compound, case, theory, remark, result
chlorine-terminated Si(001) 2×1 surface, "band of the symmetric Si-Cl stretch of Cl bonded to Si (mixed with the Ge-Si stretch of Si bonded to three Cl and Ge; skeletal bend at Si bonded to three Cl and Ge; one mode per cell) at the reacting site after the step SiCl2(g) + Cl* → SiCl3* (at a surface Ge atom next to Ge), computational cell 2.4 nm² in area", rev-vdW-DF2, not checked against measurements; the product may have lower forms, absolute IR intensity A per cell (E-field perpendicular to the surface) 18 km/mol
amorphous SiO2 surface with 4.1 OH groups per nm², "band of the O-H stretch of hydrogen-bonded OH bonded to Si (the highest in wavenumber of 3 such; one mode per cell) at the reacting site after the step O-H* + SiMe3(NMe2) → O-SiMe2(NMe2)* + CH4, computational cell 1.5 nm² in area", rev-vdW-DF2, "not checked against measurements; one small patch, and a learned potential made the glass; the product may have lower forms", absolute IR intensity A per cell (E-field perpendicular to the surface) 12 km/mol
otherwise hydrogen-passivated Si0.25Ge0.75(001)-2×1 surface, "band of the rock of GeH3 bonded to Si (mixed with the motion of the slab's own bonds; 4 modes per cell) at the reacting site after the step Ge2H6(g) → GeH3* + GeH3* (at the two atoms of one dimer (bare Si and bare Si)), computational cell 2.5 nm² in area", PBEsol, not checked against measurements; the product may have lower forms, absolute IR intensity A per cell (E-field perpendicular to the surface) 0.6 km/mol
bare AlN(10-10), "band of the symmetric C-H stretch of CH3 bonded to Al and Si (one mode per cell) at the reacting site after the step SiMe3(NMe2) → SiMe3* + NMe2*, computational cell 0.9 nm² in area", rev-vdW-DF2, not checked against measurements; the product may have lower forms, absolute IR intensity A per cell (E-field perpendicular to the surface) 2.3 km/mol
hydroxyl-terminated monoclinic HfO2(-111) with 2.3 terminal and 2.3 bridged OH per nm², "band of the bend of OH bonded to two Hf (the 2nd highest in wavenumber of 4 such; one mode per cell) at the reacting site before the step (O)2HfCl2* + H2O → (O)2HfCl(OH)* + HCl (earlier: HfCl4 binds at O-H and loses Cl as HCl, then the grafted group loses Cl as HCl to another O-H), computational cell 1.3 nm² in area", PBEsol, not checked against measurements, absolute IR intensity A per cell (E-field perpendicular to the surface) 4.2 km/mol
β-Si3N4(0001) with surface densities of 6.0 nm⁻² for NH2 and 6.0 nm⁻² for NH, "band of the symmetric Mo-Cl stretch of Cl bonded to Mo (one mode per cell) at the reacting site after the step N-H* + MoCl5 → N-MoCl4* + HCl, computational cell 1.5 nm² in area", r2SCAN+rVV10, "not checked against measurements; the product may have lower forms; less sure, as it couples to atoms that were held", absolute IR intensity A per cell (E-field perpendicular to the surface) 8.0 km/mol
"hydroxylated α-Al2O3(0001), with 15.3 bridging OH per nm²", "band of the bend of OH bonded to two Al (mixed with the Mo-O stretch of O bonded to Al and Mo; the 2nd highest in wavenumber of 5 such; one mode per cell) at the reacting site after the step O-H* + MoCl5 → O-MoCl4* + HCl, 1.4 nm² cell", r2SCAN+rVV10, not checked against measurements; the product may have lower forms, absolute IR intensity A per cell (E-field perpendicular to the surface) 41 km/mol
4H-SiC(0001) slab with one OH adsorbed on every first-layer Si atom, "band of the umbrella of CH3 bonded to Si (3 modes per cell) at the reacting site after the step O-H* + SiMe3(NMe2) → O-SiMe3* + HNMe2, computational cell 1.0 nm² in area", rev-vdW-DF2, not checked against measurements; an idealized termination; the product may have lower forms, absolute IR intensity A per cell (E-field perpendicular to the surface) 26 km/mol
"hydroxylated rutile SnO2(110), with 4.7 terminal OH and 4.7 bridging OH per nm²", "band of the Sn-O stretch of OH bonded to Sn (mixed with the torsion of OH bonded to Sn; 6 modes per cell), computational cell 1.3 nm² in area", rev-vdW-DF2, not checked against measurements, absolute IR intensity A per cell (E-field perpendicular to the surface) 110 km/mol
clean Si0.75Ge0.25(001)-2×1, "band of the umbrella of GeH3 bonded to Si (one mode per cell) at the reacting site after the step GeH4(g) → GeH3* + H* (at the two atoms of one dimer (bare Si and bare Si)), computational cell 2.4 nm² in area", PBEsol, not checked against measurements; the product may have lower forms, absolute IR intensity A per cell (E-field perpendicular to the surface) 75 km/mol
(3 OH + H2O)/GaN(0001) with one adsorbate atop every surface Ga, "band of the O-H stretch of hydrogen-bonded OH2 bonded to Ga (the highest in wavenumber of 5 such; one mode per cell), computational cell 1.0 nm² in area", PBEsol, "not checked against measurements; the slab has an unscreened polarization field; rough, from few k-points", per-cell infrared absorption intensity summed over x and y in the surface plane 1400 km/mol
diamond (111) face with all top-layer carbon atoms singly terminated by hydrogen, "band of the antisymmetric C-H stretch of CH3 bonded to Si (6 modes per cell) at the reacting site after the step C-H* + SiMe3(NMe2) → C-SiMe3* + HNMe2, computational cell 0.9 nm² in area", rev-vdW-DF2, not checked against measurements; the product may have lower forms, absolute IR intensity A per cell (E-field perpendicular to the surface) 30 km/mol
otherwise H-covered Ge(110), "band of the Ge-H stretch of GeH bonded to three Ge (mixed with the Si-H stretch of SiH bonded to Ge; one mode per cell) at the reacting site after the step SiH3* → SiH* + H2(g) (at two bonded surface atoms (Ge-SiH3 and Ge-H)), 1.4 nm² cell", PBEsol, not checked against measurements; the product may have lower forms, absolute IR intensity A per cell (E-field perpendicular to the surface) 5.2 km/mol
"Si0.5Ge0.5(100)-(2×1), with one H on each dimer atom", "band of the Ge-H stretch of GeH bonded to Ge and two Si (one mode per cell) at the reacting site before the step Si-H* + MoO2Cl2 → Si-MoO2Cl* + HCl, 1.2 nm² cell", r2SCAN+rVV10, "not checked against measurements; this method's intensities are noisy on Si and Ge, and weak ones by twofold or more; one random arrangement of the alloy", absolute IR intensity A per cell (E-field perpendicular to the surface) 18 km/mol